According to HSE, C40 TaGe2 (P = 10 GPa) (remark: without LO-TO splitting) has a maximum zone-center phonon frequency (no LO-TO splitting) of 277 cm^-1.

According to r²SCAN, Hg2OS (Cm) has a mean atomic volume of 20.6 A^3/atom.